First-principles data

* O3 Ru1 Sr1 [Cmcm]: DFT (r2SCAN) (remark: doubtful: it includes the strain energy of another functional's geometry) enthalpy of formation -1.99 eV per atom